{"compound": "tetragonal Co2CuPdPt4", "space_group": "P4mm", "method": "DFT (r2SCAN)", "mean Bader basin volume V_Bader of Co [Å³]": 9.9, "mean Bader basin volume V_Bader of Pd [Å³]": 14.1, "mean Bader basin volume V_Bader of Pt [Å³]": 16.6, "mean Bader basin volume V_Bader of Cu [Å³]": 10.1}
{"compound": "Tl2Pu2HfSe6", "space_group": "C2/m", "method": "hybrid DFT (HSE06)", "theoretical bandgap [eV]": 1.58}
{"compound": "trigonal CaIn6Sn2", "space_group": "P-3m1", "method": "DFT (r2SCAN)", "⟨q_Bader⟩(Ca) [e]": 1.37, "⟨q_Bader⟩(In) [e]": -0.05, "⟨q_Bader⟩(Sn) [e]": -0.52}
{"compound": "tetragonal Al6CaZn2", "space_group": "P4/mmm", "method": "DFT (r2SCAN)", "ε′(633 nm)": -27, "imaginary part of the dielectric function at 633 nm": 40}